DFT results

With PBEsol, we obtain for Co at the Σ3 (111)[1-10] symmetric tilt grain boundary in bcc W (1.44 solute atoms per nm²) (remark: the same calculation in r2SCAN missed its lab check) an energy change on moving the solute from its most stable bulk W site to the most stable segregation site (negative if bound) of -1.93 eV.